Computed values

[TM] YIrZn (P31m, #157), neutral Yᵢ defect, 27-atom supercell, referenced to the pure elements (remark: doubtful: it includes the strain energy of another functional's geometry): E_f = 2.00 eV
[DFT (PBEsol)] Ca2Cr3O8 (C2/m), (110) surface, 5.1 Å film: specific surface energy = 0.68 J m-2
[DFT (PBEsol)] MgSnSb₂ (I-42d, #122): C13 = 32.43 GPa, C33 = 52.75 GPa, C44 = 21.87 GPa, Poisson's ratio (Hill) = 0.322, polycrystalline P-wave velocity = 3.592 km/s, transverse elastic wave velocity in the polycrystal = 1.840 km/s
[DFT (r2SCAN)] NbPdGa(110) surface (I4mm, #107), d_slab = 12.3 Å: vacuum work function = 4.29 eV